Computed values

compound & symmetry & system & theory & remark & E(ε) − E(0) [meV atom⁻¹] \\
\hline
PtMoTe4 & P-6m2 & +1% biaxial strain in the (0001) plane & rev-vdW-DF2 & doubtful & 0.953 \\